{"formula": "gaseous OsOF4⁻", "case": "doublet, anion of: tetrafluorooxoosmium", "xc": "ωB97X-D3(BJ)", "zero-point energy [eV]": 0.306, "lowest harmonic wavenumber [cm-1]": 141, "highest harmonic wavenumber [cm-1]": 1060}
{"formula": "gaseous Zn(MeCp)2⁺", "case": "doublet, cation of: bis(methylcyclopentadienyl)zinc", "xc": "ωB97X-D3(BJ)", "zero-point energy [eV]": 6.059}
{"formula": "gaseous Hf(NMe2)", "case": "name: (dimethylamido)hafnium", "xc": "ωB97X-D3(BJ)", "zero-point energy [eV]": 2.216}
{"formula": "gaseous SrCp⁺", "case": "singlet, cation of: (cyclopentadienyl)strontium", "xc": "ωB97X-D3(BJ)", "zero-point energy [eV]": 2.288}
{"formula": "gaseous Ni(NMe2)2⁻", "case": "doublet, anion of: bis(dimethylamido)nickel", "xc": "ωB97X-D3(BJ)", "zero-point energy [eV]": 4.354}
{"formula": "gaseous Mo(C2H4)(CO)5", "case": "name: pentacarbonyl(ethylene)molybdenum", "xc": "ωB97X-D3(BJ)", "zero-point energy [eV]": 2.623}
{"formula": "gaseous SiMe2(NC4H8)⁻", "case": "singlet, anion of: dimethyl(pyrrolidino)silicon", "xc": "ωB97X-D3(BJ)", "zero-point energy [eV]": 5.211}
{"formula": "gaseous GeMe2F2⁺", "case": "doublet, cation of: difluorodimethylgermane", "xc": "ωB97X-D3(BJ)", "zero-point energy [eV]": 2.062}
{"formula": "gaseous LaOCl⁺", "case": "doublet, cation of: chlorooxolanthanum", "xc": "ωB97X-D3(BJ)", "zero-point energy [eV]": 0.065}
{"formula": "gaseous SiEt⁻", "case": "triplet, anion of: ethylsilicon", "xc": "ωB97X-D3(BJ)", "zero-point energy [eV]": 1.738, "lowest harmonic wavenumber [cm-1]": 220, "highest harmonic wavenumber [cm-1]": 3094}
{"formula": "gaseous CrBr2⁺", "case": "quartet, cation of: chromium dibromide", "xc": "ωB97X-D3(BJ)", "zero-point energy [eV]": 0.052}
{"formula": "gaseous Si(OH)3(OMe)", "case": "name: trihydroxy(methoxy)silane", "xc": "ωB97X-D3(BJ)", "zero-point energy [eV]": 2.367}
{"formula": "gaseous HF", "case": "name: hydrogen fluoride", "xc": "ωB97X-D3(BJ)", "zero-point energy [eV]": 0.256, "harmonic wavenumber [cm-1]": 4134}
{"formula": "gaseous Hf(OMe)⁺", "case": "singlet, cation of: methoxohafnium", "xc": "ωB97X-D3(BJ)", "zero-point energy [eV]": 1.141, "lowest harmonic wavenumber [cm-1]": 171, "highest harmonic wavenumber [cm-1]": 3204}
{"formula": "gaseous Ir(acac)(C2H4)⁺", "case": "doublet, cation of: (acetylacetonato)(ethylene)iridium", "xc": "ωB97X-D3(BJ)", "zero-point energy [eV]": 4.604}
{"formula": "gaseous SiCl3(NEt2)⁻", "case": "doublet, anion of: trichloro(diethylamino)silane", "xc": "ωB97X-D3(BJ)", "zero-point energy [eV]": 3.934}